When orthorhombic WTaO4 (Cmmm, no. 65) is calculated with r2SCAN, the density of states within about 0.2 eV of the Fermi energy is 0.450 states/eV per atom. We ran SCAN on MgAl2CGe (P3m1) (+2.4% uniaxial strain along [0001], other dimensions held) and found that its density of states within about 0.2 eV of the Fermi energy is 0.155 states/eV per atom. When rutile niobium(IV) oxide is calculated with PBE+rVV10L, the density of states within about 0.2 eV of the Fermi energy is 0.522 states/eV per atom. We ran PBE on tetragonal NbZrBa2O6 (P4/mmm, no. 123) (-2.4% (100) biaxial strain) and found that its density of states within about 0.2 eV of the Fermi energy is 0.197 states/eV per atom. When trigonal Ga2S2Se (P-3m1, no. 164) is calculated with rev-vdW-DF2, the density of states within about 0.2 eV of the Fermi energy is 0.449 states/eV per atom. We ran PBEsol on tetragonal bismuth antimonide (P4/mmm, no. 123) (P4/mmm symmetry prior to optimization) and found that its density of states within about 0.2 eV of the Fermi energy is 0.562 states/eV per atom. We ran optB88-vdW on MoReS4 (P-6m2) (at 1.5 GPa) and found that its density of states within about 0.2 eV of the Fermi energy is 0.638 states/eV per atom. We ran PBE on rhombohedral Ti2Zr2HfN5 (R3m, no. 160) (+0.75% (0001) biaxial strain) and found that its density of states within about 0.2 eV of the Fermi energy is 0.378 states/eV per atom.